Calculated properties

27R-carborundum (R3m), +1.6% equibiaxial strain in (0001), other strain components zero | HSE06 | theoretical VBM–CBM gap: 2.84 eV; vs expt.: unstrained SiC (6H, P63mc): band gap = 2.86 eV (298 K, indirect)
Mg3Ga2O6 (R3m), -2.4% equibiaxial strain in (0001), other strain components zero | evGW0@r2SCAN | theoretical VBM–CBM gap: 5.37 eV